Sc$_6$Cu$_5$Zn (Cmmm, No. 65) / DFT (r2SCAN) / unscreened plasma energy of free electrons 4.64 eV / least unscreened plasma energy over polarisations 4.56 eV / lowest plasmon 13.06 eV / plasmonic quality −ε1/ε2 at 633 nm 0.24 / sunlight absorbed by an opaque piece 42 % / daylight through a 10 nm film 50 %